DFT results

We ran the RPA on formation and cohesion (on r²SCAN's orbitals) on CsCl-type thorium monotelluride and found that its E_f (RPA) is -1.30 eV per atom.
When Pm16CrSe7O48 (P-1) is calculated with r2SCAN meta-GGA, the mass per unit volume is 6.56 g/cm³ and the decomposition energy (negative if stable) is 70 meV/atom.
When Tl2Zn3F8 (R-3m) (ion: Ni2+, site: Zn) is calculated with NEVPT2, the position of the ³T_2(³F) band of Ni²⁺ is 0.96 eV, the Ni²⁺ ³A_2 → ³T_1(F) transition energy is 1.66 eV and the ligand-field excitation energy to the ³T_1(P) state of nickel(II) is 3.32 eV.
We ran r2SCAN meta-GGA on Fe6Ga2Al (C2/m) and found that its largest atomic magnetic moment is 2.70 Bohr magnetons, its spontaneous magnetization is 1.57 T, its spin polarization ratio at the Fermi energy (absolute value) is 12 % and its FM stabilisation energy against the most favourable competing order is 66 meV per magnetic atom.
We ran r2SCAN meta-GGA on kappa-carbide Co3AlC and found that its formation enthalpy is -0.10 eV per atom.
When the (001) surface of Nb3Mo (P4/mmm) is calculated with r2SCAN meta-GGA, the surface energy γ is 2.73 J/m².
We ran HSE06 hybrid DFT on Sr7Ag8In(AsO4)8 (P1) and found that its volume per atom is 14.7 A^3/atom.
When lanthanum orthotantalate (C2/c) is calculated with r2SCAN meta-GGA, the compression modulus is 137 GPa.